Simulation summary

| Formula | Space group | Method | net magnetic moment μ [Bohr magnetons per atom] |
|---|---|---|---|
| Li2PO2N | Cmc2_1, orthorhombic | DFT-r2SCAN | 0.00 |
| Bi3Au3BaK2 | P6_3/mcm, hexagonal | DFT-r2SCAN | 0.00 |
| hexagonal Gd2O3 | P-3m1 | DFT-r2SCAN | 0.00 |
| LuZrIrZn | P4/nmm | DFT-r2SCAN | 0.00 |